Computed values

LDA predicts that rock salt BaO [Fm-3m] (-0.5% (110) biaxial strain) has a calculated VBM–CBM gap of 1.70 eV. Experimentally, unstrained BaO (Fm-3m) has a band gap of 3.8 eV.
r2SCAN+SOC gives Cu2HgSSe3Ti [Cm] (+1.5% shear, axes [001] and [010]) a calculated VBM–CBM gap of 0.32 eV.
RS-DDH gives rock salt MgSe [Fm-3m] (-2% [111] uniaxial strain) a calculated VBM–CBM gap of 2.63 eV. In the lab, unstrained MgSe (zincblende, F-43m) shows a band gap of 4.0 eV.
HSE06 gives K2PtS2 [Cmc21] (at 1 GPa) a calculated VBM–CBM gap of 2.47 eV.